compound	space group	system	theory	remark	result
Pb4Sn3Se2Te5	Cm	Sb substituting for Pb (site 4 of 4), 1 in 12	HSE06	-	energy of substitution 1.5 eV
MnPd9Sc2	P4/mmm	Hf_Sc, 1 in 4	PET-OMat-S (machine-learned potential)	-	energy of substitution -0.3 eV
BaCuPdSb2(100) surface	P4/nmm	7.0 Å film	TM	doubtful: it includes the strain energy of another functional's geometry	γ_surf 0.9 J/m²
FeRu2Ta(110) surface	Fm-3m	4.3 Å film	r2SCAN	-	γ_surf 2.6 J/m²
Ba2AuSe	Pmmn	-	HSEsol	-	calculated electronic band gap 0.0 eV
BaMnP2S8	P-3	Ti_P, 1 in 6	r2SCAN+rVV10	-	total spin moment per cell 8.007 Bohr magnetons; maximum site-projected spin moment 3.100 Bohr magnetons
Ge6HfTiW	P2	neutral V_Hf, 36-atom cell	r2SCAN	-	N(E) within ~0.4 eV of EF 0.344 states/eV per atom
Al3Cu4GaY2	C222	Zn_Al (4-fold site), 1 in 9	HSE06	-	N(E) within ~0.4 eV of EF 0.413 states/eV per atom
FeIr3	P4/mmm	-	PBEsol	-	lattice parameter a 3.767 Å; cell parameter along the c axis 3.768 Å
CuInSc	P63/mmc	Nb_Sc, 1 in 12	r2SCAN+SOC	doubtful: it includes the strain energy of another functional's geometry	energy of substitution 1.2 eV
CoGaZr4(101) surface	P4/mcc	4.1 Å film	r2SCAN+SOC	-	work function 3.6 eV
Cu2F6La(110) surface	C2/m	3.7 Å film	WC	-	maximum site-projected spin moment 0.391 Bohr magnetons